Calculated properties

| compound | symmetry | case | method | remark | surface formation energy [J m-2] |
|---|---|---|---|---|---|
| rock-salt thorium mononitride | #225 | (001) surface, 10.2 Å thin film | HSE06 | doubtful: it includes the strain energy of another functional's geometry | 1.22 |
| Co4Pd3 | Immm | (100) surface, 6.5 Å film | PET-OMat-S (machine-learned potential) | - | 1.82 |
| Zr₆CO₂ | #162 | (101̄0) surface, 4.9 Å thin film | r2SCAN | - | 1.66 |
| TlCrVI₆ | #149 | (112̄0) surface, 3.5 Å thin film | LDA+U+SOC | doubtful: it includes the strain energy of another functional's geometry | 0.27 |
| β-TiCu₄ | - | (001) surface, 19.2 Å thin film | r²SCAN+rVV10 | - | 2.34 |
| SrPdAs | #194 | (112̄0) surface, 8.5 Å thin film | MACE-MPA-0 (machine-learned potential) | - | 0.86 |
| CsAgTeS₃ | #14 | (001) surface, 4.1 Å thin film | LDA | doubtful: it includes the strain energy of another functional's geometry | 0.37 |
| AuAsO4 | I-4 | (100) surface, 15.1 Å film | PBEsol+D3(BJ) | doubtful: it includes the strain energy of another functional's geometry | 0.48 |
| BaInP | #129 | (110) surface, 9.6 Å thin film | PBEsol | - | 0.32 |
| PbO₂ (lead dioxide) | #87 | (100) surface, 11.2 Å thin film | vdW-DF | doubtful: it includes the strain energy of another functional's geometry | 0.46 |
| Ag8Al3 | C2/m | (100) surface, 8.8 Å film | r²SCAN+D3(BJ)-ATM+SOC | doubtful: it includes the strain energy of another functional's geometry | 1.39 |
| Ba₂Sc₂Sb₂P | #139 | (100) surface, 7.4 Å thin film | HSE06 | doubtful: it includes the strain energy of another functional's geometry | 0.69 |